| Formula | Space group | System | Method | Remark | Result |
|---|---|---|---|---|---|
| S-adsorbed Mo(110) (θ = 7.2 S/nm², initially adsorbate-free surface) | - | removal of one surface atom as Mo(g), 0.84 nm² supercell | RPBE//r2SCAN+rVV10 | not checked against measurements; an upper bound | lowest removal energy found among the sites, with any ligands supplied by the surface 6.45 eV |
| Mg-doped tetragonal (P42/nmc) ZrO₂ with Mg on 3.12% of cation sites and compensating vacancies on 1.56% of O sites | - | coherent with the (001) plane of the polar phase at -2% biaxial strain, in its own most stable orientation, one SQS supercell (Zr₃₁MgO₆₃) | HSE06 on r2SCAN+rVV10 geometries | not checked against measurements | highest occupied energy level vs. that of the ferroelectric Pca2_1 film, aligned on the anions -0.05 eV; CBM relative to the polar Pca21 film's CBM, anion-aligned 0.32 eV |
| a-InGaZnO₄ (low density, 5.53 g/cc) | - | O atom (neighbours Ga at 1.80 Å (which has 4 O), Zn at 1.98 Å (4 O), In at 2.06 Å (3 O); 1.76 Å from the defect) at an O vacancy (charge +1; the missing O was bonded to 3 In and 1 Ga; nearest metals Ga at 2.2 Å, In at 2.3 Å, In at 2.4 Å, In at 2.8 Å and In at 3.0 Å) | LAK on r2SCAN geometries | a learned potential made the glass; this form is never the stable one in HSE06 | s-projected atomic spin population (PAW sphere) 0.004 electrons; on-site p spin magnetisation within the PAW radius 0.065 electrons |
| H₂O + GeF(OH)₃ reaction yielding HF + Ge(OH)₄ in water | - | in pure water, 1 M undissociated molecules, continuum solvation only | PBE0-D3(BJ)/SMD//B3LYP-D4 | checked against only a few measurements; the continuum hydrates HF too weakly | Gibbs free energy change for the reaction at 25 °C 20.6 kJ mol⁻¹ |
| a-InGaO (In:Ga = 3:1) | - | O atom (bonded to 3 In and 1 Ga; 2.98 Å from the defect) at an O vacancy holding one H (charge +1; as H on metal; the missing O was bonded to 1 In and 2 Ga; nearest metals Ga at 1.7 Å, In at 2.2 Å, Ga at 2.4 Å, Ga at 2.7 Å and Ga at 3.5 Å) | HSE06 on r2SCAN geometries | such values missed their lab check; a learned potential made the glass | ¹⁷O quadrupolar coupling constant C_Q 3.43 MHz |
| electron-induced loss of a singly charged chlorine cation from gas-phase AlCl₂Br leaving neutral AlClBr and 2 free electrons | - | - | r2SCAN-D4//ωB97X-D3(BJ) | not checked against measurements | thermochemical reaction threshold ΔE(0 K) 17.85 eV |
| amorphous Ta2O5 with 4.7 OH per nm² | - | bis(ethylcyclopentadienyl)ruthenium adsorbed on a full inhibitor layer of aniline (bound by aniline + OH* → C6H6N* + H2O; 3.9 per nm²), 1.27 nm² cell | transition-state theory on r2SCAN+rVV10 | not checked against measurements; one patch of a glass that a learned potential made; the slab has a lower form; with estimated vibrations | Arrhenius E_a for molecular desorption at 250 °C 0.60 eV; log10(A_des / s⁻¹) for molecular desorption at 250 °C 18.2; log10 of the rate coefficient for molecular desorption in s⁻¹ at 150 °C 11.1; log10 of the rate coefficient for molecular desorption in s⁻¹ at 250 °C 12.5 |
| freestanding (011)-oriented nonpolar Pbcn ZrO₂ thin film with a thickness of 3 cation layers | - | orientation given in the axes of a 5.0 × 5.6 × 5.2 Å cell, both faces clean | r2SCAN+rVV10 | not checked against measurements; the Pbcn crystal isn't quite a minimum; the film left that phase as it relaxed, and what it became depends on the search | cation interlayer distance d_1,2, counted from the surface and averaged over the two sides of the slab 1.607 Å |
| AlN₂Ti | I4₁/amd | hydrogen trapped by the titanium vacancy, 1 N adjacent to H, one Al atom relocated from its regular position to one of the Ti sites | DFT (r2SCAN) | - | Bader charge on H 0.48 e; V_Bader(H) 2.2 Å3 |
| La-substituted polar orthorhombic Hf₀.₅Zr₀.₅O₂ with La on 6.25% of cation sites, having compensating vacancies on 1.56% and uncompensated vacancies on 3.12% of its O sites | - | fully relaxed Hf₁₅Zr₁₅La₂O₆₁ supercell, one special quasi-random structure | r2SCAN+rVV10 | not checked against measurements | B_VRH 198 GPa; Hill-averaged shear modulus 100 GPa |
| rupture of the Si–N linkage of SiF₃-NHSiH₃, a molecular model of silicon nitride, by HF together with HCl in aqueous medium | - | 3 additional explicit water molecules, 1 M preassociated etchant, associative pathway | ωB97M-V/C-PCM//B3LYP-D4 | this method missed its lab check; the change with temperature is unreliable; ωB97M-V's Si-N barriers are far below those from measured etch rates | log10 of the Eyring rate constant per bond (s⁻¹) at 80 °C and 1 M preassociated etchant 3.0 |
| F on O's site in amorphous In-Zn oxide (In:Zn = 5:1) | - | at an O site originally bonded to Zn at 2.07 Å, In at 2.16 Å, In at 2.19 Å, In at 2.33 Å, Fermi level at the conduction band minimum, against ½F2 and ½O2 | hybrid DFT (HSE06) | a learned potential made the glass; not checked against measurements; one site in one model | formation energy in charge state +1 -1.41 eV |
| B–O bond scission of BO* to B* + O* over the Al/Sc termination of Al₃Sc(111) | - | - | rev-vdW-DF2 | the saddle has no imaginary mode on a rigid slab; the surface itself rearranges | breaking B-O bond distance at the TS 1.77 Å; total net Bader charge of the adsorbed species in the TS geometry -3.17 e; zero-point vibrational energy correction to the forward reaction barrier -0.06 eV |
| dissociation of gaseous SiCl₃(NiPr₂) into SiCl₃ and NiPr₂ | - | - | ωB97M-V//ωB97X-D3(BJ) | not checked against measurements | dissociation energy at 0 K 4.19 eV |
| a 4-layer stack of WS2 in AbA BcB CaC AcA stacking | - | sites lettered from the bottom, anions in capitals | rev-vdW-DF2 | not checked against measurements | ⟨φ⟩_2 − ⟨φ⟩_1 (layer averages of the electrostatic potential at the atoms, numbered from the lowest layer) -52.3 mV; ⟨φ⟩_3 − ⟨φ⟩_2 (layer averages of the electrostatic potential at the atoms, numbered from the lowest layer) -61.2 mV; ⟨φ⟩_4 − ⟨φ⟩_3 (layer averages of the electrostatic potential at the atoms, numbered from the lowest layer) -8.9 mV |
| gas-phase reaction Si(CH3)3(N(C(CH3)(NCH3))(CH3)) → Si(CH3)(N(C(CH3)(NCH3))(CH3)) + C2H6 | - | - | optB88-vdW//PBE0-D3(BJ) | not checked against measurements | Δ_rH(298 K) 142.1 kJ mol⁻¹ |
| wurtzite GaN | P63mc | vanadium (V, which isn't a vacancy) on Ga's site | DD-RSH-CAM | - | nearest-neighbour V–N distance, charge state +2 1.79 Å; displacement of V from the lattice site in charge state +2 0.02 Å; nearest-neighbour V–N distance, charge state +1 1.87 Å; displacement of V from the lattice site in charge state +1 0.03 Å; nearest-neighbour V–N distance, charge state 0 1.96 Å; displacement of V from the lattice site in charge state 0 0.03 Å |
| N on O's site in amorphous In-Ga-Zn oxide (In:Ga:Zn = 1:1:4) | - | at an O site originally bonded to Ga at 1.85 Å, Ga at 1.85 Å, Zn at 1.92 Å, Fermi level at the conduction band minimum, against ½N2 and ½O2 | DD-PBE0 | a learned potential made the glass; not checked against measurements, and a related check on crystals missed; a single hole may be bound too weakly; one site in one model | formation energy in charge state 0 4.49 eV |
| reaction Al(CH3CH(CH2)CH3)2(hfac)* → Al(CH3CH(CH2)CH3)(hfac)* + CH3CH(CH2)CH3* on Al-terminated θ-CuAl2(001) | - | hfac: hexafluoroacetylacetonate | r2SCAN+rVV10//rev-vdW-DF2 | the same calculation in rev-vdW-DF2 missed its lab check; further bonds break past the saddle | barrier height from the adsorbed reactant to the transition state 0.52 eV; E_TS − E(gas-phase reactant) -2.24 eV |
| low quartz (O₂Si) | - | O–Zr complex (Oᵢ–Zr_Si), charge +2, spin 1, about C1 symmetry, nucleus: O with 1 O at 1.22 Å and 1 Si at 1.91 Å, 1.22 Å from the atom with the most spin | PBEsol on HSE06 geometries | - | isotropic part of the ¹⁷O hyperfine tensor -27.2 MHz; A_dip(¹⁷O) (A∥ = A_iso + 2A_dip) 30.9 MHz; ¹⁷O quadrupolar coupling constant C_Q -9.62 MHz; atomic spin population (Voronoi partitioning) 0.689 electrons |
| amorphous 4:1:1 indium-gallium-zinc oxide | - | In atom (bonded to 5 O and 1 H; to 6 O without the defect; 2.20 Å from the defect) at an O vacancy holding one H (charge +1; as H on metal; the missing O was bonded to 2 In, 1 Ga and 1 Zn; nearest metals In at 2.1 Å, Ga at 2.1 Å, In at 2.2 Å, Zn at 2.4 Å and Zn at 3.4 Å) | HSE06 on r2SCAN geometries | such values missed their lab check, which had only other elements; a learned potential made the glass | ¹¹⁵In nuclear quadrupole coupling constant (C_Q) -274 MHz |
| gaseous Sb(iPr)Cl2 | - | name: dichloro(isopropyl)antimony | CCSD(T)//ωB97X-D3(BJ) | not checked against measurements | vertical ionisation energy (VIE) 9.26 eV; adiabatic ionization energy 8.83 eV; EA_ad 1.55 eV; VDE of the anion 3.25 eV |
| Si-site-doped SiGe (F-43m) with 2.2×10²⁰ Al atoms per cm³ (0.926% of that sublattice) | - | ordered alloy, neutral dopants in a periodic supercell, undoped r2SCAN lattice parameters, without SOC | DFT (r2SCAN) | not checked against measurements | doping-induced valence band edge shift (aligned at the host cores) 0.037 eV; Bloch character retained by the valence band edge 98 %; Al contribution to the valence band maximum 0.8 %; doping-induced conduction band edge shift (aligned at the host cores) 0.016 eV; Bloch character retained by the conduction band edge 99 %; proportion of the CBM wavefunction residing on Al 0.2 % |
| S at the coincidence-site-lattice (CSL) interface of Cu(111) and trigonal Ta₂N(0001) with Ta termination | - | solute coverage 1 atom per 0.72 nm², 13:9 coincidence cell, 13.9° rotation, Ta₂N strained -1.2% and -1.2% | RPBE | the same calculation in r2SCAN missed its lab check; an idealized interface, with no sites tried inside the Ta2N; the conductor would break within itself first | ΔW_sep per solute atom (Rice-Wang), solute on the Ta₂N fracture surface, negative for embrittlement -3.32 eV |